[r2SCAN] Y6C2AsS3 (C2/m): Y 4d contribution to N(EF) in states per eV per Y atom = 0.27, C 2p contribution to N(EF) in states per eV per C atom = 0.050, As 4s contribution to N(EF) in states per eV per As atom = 0.001, As 4p contribution to N(EF) in states per eV per As atom = 0.063, S 3p contribution to N(EF) in states per eV per S atom = 0.033